DFT results

[RPBE//rev-vdW-DF2] CHOH adsorbate on Ru(0001) predosed with 1.3 dmbd per square nanometre, 1.59 nm² cell, dmbd: 2,3-dimethylbutadiene (remark: the same calculation in rev-vdW-DF2 missed its lab check on clean surfaces; an adsorbed state may be short-lived; the clean surface's cell may differ in width): E_ads − E_ads(clean surface), positive if weaker = 0.11 eV
[rev-vdW-DF2] Ir(Me-amd)(CO)2 adsorbed on Ir(111) precovered with 6.2 CN per nm², 1.61 nm² cell, Me-amd: N,N'-dimethylacetamidinate (remark: this method missed its lab check on clean surfaces; the layer rearranges into a higher form than its reference, and a lower one may exist; the search may have missed a lower arrangement of the layer; it binds differently on the clean surface): E_ads − E_ads(clean surface), positive if weaker = -0.34 eV